First-principles data

a-SiO2-Al2O3-La2O3 (26.6 mol% Al2O3 and 3.2 mol% La2O3, balance SiO2) | r²SCAN (remark: a learned potential made the glass) | energy of formation (E_form) -3.025 eV/atom
a-Sc0.4O0.6, substitutional Cl impurity at the O site (ClO), site mean, εF = ε_VBM, chemical potentials taken from the total energies of the Cl2 and O2 molecules | r²SCAN (remark: the same calculation in HSE06 failed its lab check; a learned potential made the glass) | formation energy of the +1 charge state 0.47 eV | formation energy of the 0 charge state 4.35 eV | formation energy of the -1 charge state 8.47 eV
a-Si0.94B0.06OxNy (N/(N+O) = 0.35) | r2SCAN+rVV10 (remark: a learned potential made the glass; the cells have voids) | constant-volume specific heat (harmonic approximation, 100 K) 0.220 J g⁻¹ K⁻¹ | constant-volume specific heat (harmonic approximation, 150 K) 0.372 J g⁻¹ K⁻¹ | constant-volume specific heat (harmonic approximation, 200 K) 0.507 J g⁻¹ K⁻¹ | constant-volume specific heat (harmonic approximation, 250 K) 0.623 J g⁻¹ K⁻¹ | constant-volume specific heat (harmonic approximation, 300 K) 0.722 J g⁻¹ K⁻¹ | constant-volume specific heat (harmonic approximation, 400 K) 0.873 J g⁻¹ K⁻¹
amorphous Si66Zr19La15 oxynitride with 16% N | r2SCAN+rVV10 (remark: a learned potential made the glass) | constant-volume specific heat (harmonic approximation, 500 K) 0.675 J g⁻¹ K⁻¹ | constant-volume specific heat (harmonic approximation, 600 K) 0.712 J g⁻¹ K⁻¹
a-Ta2O5-La2O3-PbO (30.5 mol% PbO and 24.6 mol% La2O3, balance Ta2O5) | r²SCAN (remark: a learned potential made the glass) | εs 20.481
a-Si0.3333O0.6667, substitutional P impurity at the O site (PO) | HSE06 (remark: this method failed its lab check; a learned potential made the glass; HSE06 spreads holes too much in silica) | std. dev. of the +1/0 charge transition level (above VBM, over sites) 0.42 eV | std. dev. of the 0/-1 charge transition level (above VBM, over sites) 0.11 eV
amorphous Nb2O5/Lu2O3-doped TiO2 (14.8 mol% Nb2O5 and 8.6 mol% Lu2O3) | r2SCAN+rVV10 (remark: a learned potential made the glass; this method failed its lab check; its conductivities tend to be low) | κAF at room temperature 0.932 W/m-K | thermal diffusivity κ/(ρc) at room temperature 0.372 mm²/s
amorphous La2O3, interstitial O, mean over sites | HSE06 (remark: this method failed its lab check; a learned potential made the glass) | Hubbard correlation energy U_eff of the center with charge 0 1.12 eV | Hubbard correlation energy U_eff of the center with charge -1 -0.90 eV
amorphous Ge37In18Se45 | r2SCAN with HSE06's shift (remark: a learned potential made the glass) | real part of the refractive index at 1550 nm 3.793
amorphous Zr48Al31Hf21 oxynitride with 29% N | r2SCAN+rVV10 (remark: a learned potential made the glass) | amorphous limit of thermal conductivity (Cahill–Pohl) at room temperature 1.1 W/m-K | glass-limit thermal conductivity from Cahill's formula for T ≫ ΘD 1.3 W/m-K | longitudinal elastic wave speed 6.05 km/s | shear-wave velocity VS 3.13 km/s
a-In0.61Al0.39O1.5 | r2SCAN+rVV10 (remark: a learned potential made the glass; this method failed its lab check; its conductivities tend to be low) | κAF at room temperature 0.794 W/m-K | thermal diffusivity κ/(ρc) at room temperature 0.324 mm²/s
a-Si0.77Zn0.23O1.77 | r2SCAN+rVV10 (remark: a learned potential made the glass; the cells have voids) | amorphous limit of thermal conductivity (Cahill–Pohl) at room temperature 0.93 W/m-K | glass-limit thermal conductivity from Cahill's formula for T ≫ ΘD 1.0 W/m-K | longitudinal elastic wave speed 5.14 km/s | shear-wave velocity VS 3.06 km/s
a-Al2O3-Sc2O3-HfO2 (31.8 mol% Sc2O3 and 13.1 mol% HfO2, balance Al2O3) | r2SCAN+rVV10 (remark: a learned potential made the glass; this method failed its lab check; its conductivities tend to be low) | Allen-Feldman thermal conductivity at 600 K 1.54 W/m-K
amorphous Ge43Se40S17 | r2SCAN+rVV10 (remark: a learned potential made the glass; its conductivities tend to be high) | amorphous limit of thermal conductivity (Cahill–Pohl) at room temperature 0.35 W/m-K | glass-limit thermal conductivity from Cahill's formula for T ≫ ΘD 0.36 W/m-K | longitudinal elastic wave speed 2.75 km/s | shear-wave velocity VS 1.53 km/s
a-Al0.5N0.5, substitutional Ta impurity at the Al site (TaAl), averaged over sites | HSE06 (remark: this method missed its lab check in oxides; a learned potential made the glass) | vertical trap level above the valence band edge for q = 0 → +1 1.40 eV | vertical transition level (0 → +1), depth below the conduction band minimum 2.16 eV
a-HfO2-SiO2-Nb2O5 (27.3 mol% SiO2 and 9.3 mol% Nb2O5, balance HfO2) | r2SCAN+rVV10 (remark: a learned potential made the glass; this method failed its lab check; its conductivities tend to be low) | Allen-Feldman thermal conductivity at 100 K 0.351 W/m-K | Allen-Feldman thermal conductivity at 150 K 0.475 W/m-K | Allen-Feldman thermal conductivity at 200 K 0.567 W/m-K | Allen-Feldman thermal conductivity at 250 K 0.636 W/m-K | Allen-Feldman thermal conductivity at 400 K 0.756 W/m-K | Allen-Feldman thermal conductivity at 500 K 0.796 W/m-K
a-In0.51Ga0.34Zn0.15O1.425 | r2SCAN+rVV10 (remark: a learned potential made the glass) | volumetric mass density 6.250 g cm⁻³ | elastic modulus (E) 110.023 GPa | mean number of nearest neighbours around a cation 5.081 | average bond length 2.056 angstrom | formation energy relative to the pure elements -1.827 eV/atom
amorphous Si61Zr39 oxide | r²SCAN (remark: a learned potential made the glass) | εs 8.425
amorphous Y49Zr51 alloy | r²SCAN (remark: a learned potential made the glass; some cells are partly ordered) | Kubo-Greenwood resistivity at room temperature 209 μΩ cm
amorphous Cu9Ni63Si28 alloy | r²SCAN (remark: a learned potential made the glass; some cells are partly ordered; not converged) | Seebeck coefficient at room temperature 0.3 uV/K
a-Al2O3-SiO2-P2O5 (35.3 mol% Al2O3 and 11.8 mol% P2O5, balance SiO2) | r²SCAN (remark: a learned potential made the glass) | εs 4.890
a-Ge14Sb33Se53 | r2SCAN+rVV10 (remark: a learned potential made the glass) | electronic contribution to the dielectric constant 11.3 | ε(0) 24.9
a-Al2O3-B2O3-SiO2 (18.3 mol% B2O3 and 16.5 mol% SiO2, balance Al2O3) | r2SCAN+rVV10 (remark: a learned potential made the glass) | volumetric mass density 2.862 g cm⁻³ | elastic modulus (E) 125.086 GPa | mean number of nearest neighbours around a cation 4.236 | average bond length 1.729 angstrom | formation energy relative to the pure elements -3.045 eV/atom
a-SnO2-ZnO-In2O3-ZrO2 (23.4 mol% ZnO, 6.4 mol% In2O3 and 6.4 mol% ZrO2, balance SnO2) | r2SCAN with HSE06's shift (remark: a learned potential made the glass) | real part of the refractive index at 633 nm 2.077